Simulation summary

At the DFT (r2SCAN) level, a Zn atom (bonded to 3 O; to 4 O without the defect; 2.50 Å from the defect) at an O vacancy holding two H (charge 0; as two H on metals; the missing O was bonded to 2 In and 1 Zn; nearest metals In at 2.1 Å, In at 2.5 Å, Zn at 2.5 Å, Zn at 2.6 Å and Zn at 3.7 Å) in underdense amorphous InGaZnO$_4$ of density 4.75 g/cm³ (remark: not checked against measurements; a learned potential made the glass; with the core hole its sign may differ) shows an initial-state chemical shift of the Zn 1s binding energy from its mean in the defect-free film of 0.71 eV and a Zn 1s binding energy shift in the initial-state approximation, relative to the same atom without the defect of 0.61 eV.
According to DFT (r2SCAN), a Zn atom (bonded to 4 O; 2.73 Å from the defect) at interstitial H (charge +1; as a hydroxyl; nearest metals Zn at 2.5 Å, Zn at 2.5 Å, In at 2.6 Å, Zn at 2.7 Å and In at 2.7 Å) in amorphous In-Ga-Zn oxide (In:Ga:Zn = 1:1:4) (remark: not checked against measurements; a learned potential made the glass; includes a lasting rearrangement of the glass; without the cell's charged background, about 0.2 eV higher per unit of positive charge; with the core hole its sign may differ) has an initial-state chemical shift of the Zn 1s binding energy from its mean in the defect-free film of -0.49 eV and a Zn 1s binding energy shift in the initial-state approximation, relative to the same atom without the defect of -0.03 eV.
At the DFT (r2SCAN) level, a Zn atom (bonded to 4 O; 2.31 Å from the defect) at an O vacancy (charge 0; the missing O was bonded to 1 In and 4 Zn; nearest metals Zn at 1.7 Å, Zn at 1.7 Å, In at 2.3 Å, Zn at 2.3 Å and Zn at 2.4 Å) in a-InZnO (In:Zn = 1:5) (remark: not checked against measurements; a learned potential made the glass; it may ionize in a larger cell; with the core hole its sign may differ) shows an initial-state chemical shift of the Zn 1s binding energy from its mean in the defect-free film of 0.08 eV and a Zn 1s binding energy shift in the initial-state approximation, relative to the same atom without the defect of 0.04 eV.
According to DFT (r2SCAN), a Zn atom (bonded to 4 O; 3.25 Å from the defect) at interstitial H (charge -1; as H on metal; nearest metals Zn at 1.7 Å, In at 1.9 Å, Zn at 2.6 Å, Zn at 2.8 Å and Zn at 3.2 Å) in a-InZnO (In:Zn = 1:3) (remark: not checked against measurements; a learned potential made the glass; usually not the lowest form at this charge; without the cell's charged background, about 0.2 eV higher per unit of positive charge; with the core hole its sign may differ) has an initial-state chemical shift of the Zn 1s binding energy from its mean in the defect-free film of 0.00 eV and a Zn 1s binding energy shift in the initial-state approximation, relative to the same atom without the defect of 0.03 eV.